{"formula": "wurtzite ZnO", "case": "V_Zn-Cu_Zn complex, charge -1, spin 1, about Cs symmetry, nucleus: Zn with 4 O at 1.95 to 2.02 Å, 3.26 Å from the atom with the most spin, mean of 2 alike", "xc": "DD-PBE0 on HSE06 geometries", "remark": "the isotropic part lacks core polarization", "⁶⁷Zn isotropic hyperfine interaction A_iso [MHz]": -2.43, "⁶⁷Zn dipolar hyperfine coupling T (A∥ = a_iso + 2T) [MHz]": 0.32}